Calculated properties

Formula; Space group; Case; Functional; Computed band gap [eV]
TaW5; Cmmm, no. 65; 1.5 GPa; HSE06 hybrid DFT; 0.00